{"compound": "thermal ALD of PtSi on Si-terminated PtSi(011) (axes b < a < c) from Pt(CH3)2(CO)2, then SiCl4, then H2", "system": "doses: 10 Pa for 2 s then 100 Pa for 10 s then 100 Pa for 10 s, with 5 s purges", "method": "a mean-field microkinetic model on r2SCAN+rVV10//rev-vdW-DF2 (worse than guessing on published processes)", "remark": "this model missed its lab check; growth from the precursor alone may be false; the model has no sink for the precursor's carbon, so any that stays limits growth; saturation is unsure, as dense layers rebuild the surface; unlimited, CVD-like growth from an endless supply of gas, off the film's composition, with solid C favoured", "net Pt loading per cycle at T = 300 °C [atoms/nm²]": 2.8, "net Si loading per cycle at T = 300 °C [atoms/nm²]": 0.00, "net Pt loading per cycle at T = 400 °C [atoms/nm²]": 14, "net Si loading per cycle at T = 400 °C [atoms/nm²]": 0.00}